amorphous phase of InGaZnO$_{4}$ (3 K/ps quench), Zn atom (bonded to 4 O at 1.87 to 2.04 Å), undefected host, quenched structure no. 5 | r2SCAN with semicore states (remark: such values missed their lab check; a learned potential made the glass) | ⁶⁷Zn NQCC (C_Q) -22.3 MHz